1. Hf2PdNiSi4 (space group Pm), neutral Pd-on-Si antisite (site 3 of 4), 32-atom cell, from the pure elements: r²SCAN energy of formation 0.26 eV
2. ScLuB₂O₆ (space group R3̄), neutral scandium vacancy (VSc), 40-site supercell, all Δμ = 0 relative to the elemental phases: GGA-PBEsol energy of formation 14.34 eV
3. SnAgY₂ (space group P4/mmm), neutral tin vacancy (VSn), 32-site supercell, all Δμ = 0 relative to the elemental phases: r²SCAN energy of formation 2.32 eV
4. ordered In₀.₁₂₅Ga₀.₈₇₅Sb (space group Pmm2), neutral antimony vacancy (VSb) (site 2 of 6), 32-site supercell, all Δμ = 0 relative to the elemental phases: GGA-PBEsol energy of formation 2.20 eV